Simulation summary

When tetragonal intermetallic Zr5Ni4Al [P4/m, no. 83] (-0.8% strain applied along the [110] axis) is calculated with EAM (force field), the strain energy is 0.157 meV atom⁻¹ and the uniaxial stress (tension positive) is -0.349 GPa.
We ran DFT (PBEsol) on tetragonal rubidium technetium oxide (Rb3TcO4) [I-42m, no. 121] (+2% strain applied along the [100] axis) and found that its strain energy is 1.213 meV atom⁻¹ and its uniaxial stress (tension positive) is 0.967 GPa.